Formula  Space group  Theory  Remark  Result
EuAgSeF  P4/nmm  r²SCAN  -  log moment slope with log volume 0.00; hydrostatic bulk modulus 61.2 GPa
orthorhombic YSc3  Imm2  r²SCAN  -  states at the Fermi level 0.85 per eV per atom
triclinic C10H8CdClN3O2  P-1  r2SCAN+rVV10  -  distance to the next valence band 0.29 eV
hexagonal WMo3Se2S6  P-6m2  r2SCAN+rVV10 shifted to the HSE06 gap  -  refractive index at long wavelengths 3.51; electronic permittivity 12.3; refractive index at 589 nm 4.26; birefringence at long wavelengths 0.780; birefringence at 589 nm 1.434; onset of direct absorption at 1 per μm 1.90 eV
orthorhombic CaIrSi  Pnma  r²SCAN  metallic, and in good metals electrons carry most of the heat  bulk over shear modulus 2.11; longitudinal sound speed 5.02 km/s; transverse sound speed 2.70 km/s; mean sound speed 3.02 km/s; Debye temperature 344 K; minimum lattice thermal conductivity 0.85 W/(m K)
monoclinic RbCuVCl6  C2  r2SCAN+U+rVV10 shifted to the HSE06 gap  -  refractive index at 589 nm (at 33° from c) 1.73; refractive index at 589 nm (at 37° from a) 1.90; refractive index at 589 nm (along b) 1.92
Na2PbReCl8  P2/m  r2SCAN+rVV10  -  volume 26.3 Å³ per atom
triclinic KCuPuCl6  P-1  r2SCAN+U+rVV10  -  calculated whole band gap of the insulating spin 2.82 eV
orthorhombic V5Cu  Cmmm  r²SCAN  -  states at the Fermi level per eV per atom of its element (V 3d) 0.91; states at the Fermi level per eV per atom of its element (Cu 3d) 0.17
Zr3WFe8  R3m  r²SCAN  -  electrons per atom (filled shells, Zr 4d) 3.2; band centre from the Fermi level (filled shells, Zr 4d) -2.34 eV; electrons per atom (filled shells, W 5d) 5.1; band centre from the Fermi level (filled shells, W 5d) -1.94 eV; electrons per atom (filled shells, Fe 3d) 6.7; band centre from the Fermi level (filled shells, Fe 3d) -2.56 eV
monoclinic Nd2MgRuO6  P21/c  r²SCAN  -  net moment without 4f moments 2 μB per formula unit; magnetisation without 4f moments 0.19 T
Ca2Zn3In  Cm  r²SCAN  metallic, and in good metals electrons carry most of the heat  bulk over shear modulus 1.63; longitudinal sound speed 4.29 km/s; transverse sound speed 2.49 km/s; mean sound speed 2.77 km/s; Debye temperature 293 K; minimum lattice thermal conductivity 0.65 W/(m K)
tetragonal Sc2ZrIn3  P4/mmm  r²SCAN  -  interband ε2 (3 eV) 15; interband ε2 (5 eV) 11
orthorhombic Ba2YFeO5  Cmc21  r2SCAN+U  -  bulk modulus 75 GPa
monoclinic KCuMgS2  P2/c  r²SCAN  -  hole mass (at 4° from c) 1.1 m_e; hole mass (along b) 1.6 m_e; hole mass (at 4° from the normal to the bc plane) 5.2 m_e
AgFe2GaTe4  I-42m  r2SCAN+rVV10  -  field gradient Vzz (Ag) 0.17 ×10²¹ V/m²; field gradient's asymmetry (Ag) 0.10; field gradient Vzz (Fe) 15.4 ×10²¹ V/m²; field gradient's asymmetry (Fe) 0.00; field gradient Vzz (Ga) -1.22 ×10²¹ V/m²; field gradient's asymmetry (Ga) 0.00
tetragonal palladium monosilicide (PdSi)  P4/nmm  r²SCAN  -  states at the Fermi level 0.23 per eV per atom
Rb2VF6  Immm  r2SCAN+U  -  energy above hull 12 meV/atom; density 3.60 g/cm³
orthorhombic BaAgSn2  Cmcm  r²SCAN  -  interband ε2 (3 eV) 12; interband ε2 (5 eV) 5.7
Y2AgAu3  P4mm  r²SCAN  -  mean Bader charge (Y) 1.78 e; mean Bader charge (Ag) -0.50 e; mean Bader charge (Au) -1.02 e
Y2MnAl3  R-3m  r²SCAN  -  absorption of a small sphere in water (400 to 700 nm) 18 μm²/μm³; absorption of a small sphere in water (700 to 1350 nm) 5.6 μm²/μm³
monoclinic PaSe2S  P21/m  r2SCAN+rVV10  -  volume 24.4 Å³ per atom
tetragonal Sr2TaVO6  I4/m  r2SCAN+U shifted to the HSE06 gap  -  calculated onset above band gap 2.10 eV; onset of direct absorption at 10 per μm 4.27 eV; direct absorption at 589 nm 0.00 per μm; efficiency of an ideal solar cell 0.5 μm thick by direct absorption 0.4 %
monoclinic Mg4In5Sn2  P2/m  r²SCAN  -  elastic constant (C44) 17.2 GPa; elastic constant (C55) 10.2 GPa; elastic constant (C66) 16.7 GPa; elastic constant (C15) -4.5 GPa; elastic constant (C25) -4.0 GPa; elastic constant (C35) -0.8 GPa